First-principles data

HSE06//r2SCAN+rVV10 predicts that β-Si₃N₄(101̄0) after exchange of 0.8 N/nm² for Cl at a Cl:N ratio of 3:1, starting from the bare surface (1.32 nm² slab cell) (remark: a rebuilt layer, which a real surface needn't reach) has a modification-induced vacuum level shift, measured against the potential deep inside the slab of -0.05 eV.
RPBE//r2SCAN+rVV10 gives Cl-substituted a-Al₂O₃ (initially bare, 0.9 O nm⁻² replaced, 2 Cl for each) (1.11 nm² slab cell) (remark: a rebuilt layer, which a real surface needn't reach; one patch of a glass that a learned potential made) a modification-induced vacuum level shift, measured against the potential deep inside the slab of 0.66 eV.
HSE06//r2SCAN+rVV10 predicts that the initially bare monoclinic HfO₂ (1̄11) surface at a HCl coverage of 0.8 nm⁻² (1.31 nm² slab cell) has a modification-induced vacuum level shift, measured against the potential deep inside the slab of 0.09 eV.
rev-vdW-DF2//r2SCAN+rVV10 predicts that H-terminated Si(110) (one H per top Si atom) with 2.4 HF per nm² adsorbed (1.25 nm² slab cell) (remark: a rebuilt layer, which a real surface needn't reach; r2SCAN+rVV10 missed its lab check on level shifts) has a modification-induced vacuum level shift, measured against the potential deep inside the slab of 0.47 eV.
rev-vdW-DF2//r2SCAN+rVV10 predicts that siloxane-bridged α-quartz SiO₂(0001) with 2.8 HF/nm² adsorbed on the bare surface (1.44 nm² slab cell) (remark: a rebuilt layer, which a real surface needn't reach) has a modification-induced vacuum level shift, measured against the potential deep inside the slab of 0.11 eV.
rev-vdW-DF2//r2SCAN+rVV10 gives a rearranged form of bare β-Ga2O3(010), after replacing 5.1 O per nm² by S (1.37 nm² slab cell) a modification-induced vacuum level shift, measured against the potential deep inside the slab of 0.02 eV.
HSE06//r2SCAN+rVV10 predicts that initially bare wurtzite ZnO(101̄0) with 1.5 O/nm² each replaced by 2 Cl (1.34 nm² slab cell) has a modification-induced vacuum level shift, measured against the potential deep inside the slab of 0.59 eV.
HSE06//r2SCAN+rVV10 gives 4H-SiC(0001), with one H on each top Si atom, after adsorbing 4.1 HF per nm² (0.98 nm² slab cell) (remark: a rebuilt layer, which a real surface needn't reach; on the hexagonally stacked one of this polytype's two terraces; r2SCAN+rVV10 missed its lab check on level shifts) a modification-induced vacuum level shift, measured against the potential deep inside the slab of 0.45 eV.